DFT results

rVV10 run on ordered W0.25Mo0.75O3 (Pm, #6), uniaxially strained by -1% along [100] finished: average volume per atom = 12.8 A^3/atom
MACE-MPA-0 (machine-learned potential) run on Ru3IrO8 (C2/m), -1.5% biaxial strain in the (001) plane finished: average volume per atom = 10.9 A^3/atom
GLLB-SC run on ordered Ba0.5Sr0.5TiO3 (P4/mmm, #123), shear strain of +1.5% between the [110] and [001] directions (remark: doubtful) finished: orientationally averaged effective hole mass (harmonic average) = 1.354 m_0
r²SCAN+D3(BJ) run on ScB6N7 (Fmm2, #42) finished: ρ = 2.663 g/cm^3, avg. NN distance r_NN = 1.474 Å, unit-cell edge length a = 6.127 Å, length of lattice vector b = 18.95 Å, c = 4.465 Å, mean distance d_avg of the 3 nearest atoms from the Sc site = 1.956 Å